First-principles data

1. O vacancy in low-density a-InGaZnO4 (density 5.53 g/cm³), sample #1, 168 atoms: HISS + transition-state theory with r2SCAN prefactors (remark: a learned potential made the glass; not checked against measurements) log10 of the defect's diffusivity in cm²/s (at 100 °C, Fermi level at the conduction band minimum, with trapping at charge 0) -27.6, log10 of the defect's diffusivity in cm²/s (at 200 °C, Fermi level at the conduction band minimum, with trapping at charge 0) -21.8, log10 of the defect's diffusivity in cm²/s (at 300 °C, Fermi level at the conduction band minimum, with trapping at charge 0) -18.1, log10 of the defect's diffusivity in cm²/s (at 400 °C, Fermi level at the conduction band minimum, with trapping at charge 0) -15.4